Computed values

Crystal & System & Functional & Calculated bandgap [eV] & expt. \\
\hline
rhombohedral elemental antimony & -1.5% biaxial (0001) strain at constant perpendicular cell length & LDA+SOC & 0.00 & unstrained Sb (amorphous): band gap = 0.1 eV \\